DFT results

At the PBEsol ΔSCF on r2SCAN+rVV10 geometries level, an N atom (in H4NSi; bonded to 2 H and Si; accepting an H bond from O) of the adsorbed product of the step O-SiH2(NEt2)* + NH3 → O-SiH2(NH2)* + HNEt2 (earlier: SiH2(NEt2)2 binds at O-H and loses NEt2 as HNEt2) on α-cristobalite SiO2(101) with 4.9 single silanols per nm² (coverage 0.61 per nm²) (remark: not checked against measurements; the product may have lower forms) shows a nitrogen 1s core-electron binding energy shift (ΔCEBE) from N bonded to 3 H in gaseous NH₃ of -0.61 eV.

According to HSE06 ΔSCF on r2SCAN geometries, a defect pair of the H interstitial and the H interstitial in β-Si₃N₄ (charge 0, atom: N with 3 Si at 1.73 to 1.74 Å, 2.5 Å from the defect) (remark: such values missed their lab check) has a N 1s XPS chemical shift vs. the equivalent site in the defect-free crystal of -0.07 eV and a N 1s binding energy minus its site-averaged value in the defect-free lattice of 0.03 eV.

At the r2SCAN ΔSCF on r2SCAN+rVV10 geometries level, an N atom (bonded to 2 H and N) of intact adsorbed N2H4 on Ru(0001) surface with a monolayer of hydrogen adsorbed at fcc hollow sites (adsorption density 0.99 nm⁻²) (remark: not checked against measurements) shows a N 1s core-level shift relative to N bonded to 2 H and one N in gas-phase N₂H₄ after adding the work function of the adsorbate-free surface of -1.18 eV, a N 1s core-level shift in the initial-state approximation (referenced to N bonded to 2 H and N in gas-phase N₂H₄, with the pre-adsorption work function added) of 1.71 eV and a final-state term of the N 1s CLS (ref. N bound to 2 H and N in N₂H₄ gas, adsorbate-free surface WF added) of -2.89 eV.

At the HSE06 ΔSCF on r2SCAN+rVV10 geometries level, an N atom (bonded to 2 C and Hf; one of 2 alike) of intact adsorbed Hf(NMe2)4 on a-HfO₂ functionalized with OH at 6.7 groups/nm² (adsorption density 0.84 nm⁻²) (remark: not checked against measurements; one small patch, and a learned potential made the glass; at best metastable, as a reacted form is lower; a bond of the surface opens) shows a N 1s BE shift from N attached to 2 C and one Hf in TDMAHf vapor of -0.75 eV.